Simulation summary

[DFT-LDA] BiSbTe3 (space group No. 160), freestanding sheet, 1L nanosheet: theoretical Eg = 0.75 eV